DFT results

1. rhombohedral bismuth triselenide, vanadium substituting for Bi: r2SCAN+rVV10 vanadium Bader net charge at a total defect charge of +1 1.47 e, vanadium Bader net charge at a total defect charge of 0 1.42 e, vanadium Bader net charge at a total defect charge of -1 1.22 e